Crystal & Space group & System & Method & Remark & Result \\
\hline
SrCaZrPbO6 & R3 & - & SevenNet-l3i5 (machine-learned potential) & - & elastic constant C44 54.54 GPa; highest zone-centre vibration of the computed cell 677.8 cm⁻¹; energy of mixing from Ca2ZrPbO6 and Sr2ZrPbO6 in the R3 structure 9.225 meV/atom; Poisson's ratio (Hill average) 0.301; longitudinal speed of sound in a polycrystal 5.683 km/s; transverse speed of sound in a polycrystal 3.034 km/s \\
Ti8C5 & R-3m & Ta substituting for Ti (3-fold site), 1 in 16 & MACE-MPA-0 (machine-learned potential) & - & substitution energy 0.31 eV \\
Zr2TiPt9 & P-3m1 & - & vdW-DF2 & - & calculated band gap 0.00 eV \\
Be2SeTe & I-42d & Bi on the Te site (Bi_{Te}), 1 out of 16 & HSE & doubtful: it includes the strain energy of another functional's geometry & substitution energy 2.87 eV \\